According to HSEsol, NiPdSb2Yb2 [P-4m2] (cell parameters taken from Yb2PdPtSb2) has a calculated VBM–CBM gap of 0.0 eV.
According to WC, Cr4InTe8 [F-43m] (tetrahedral spin order) has a total magnetic moment per atom of 0.0 μ_B/atom.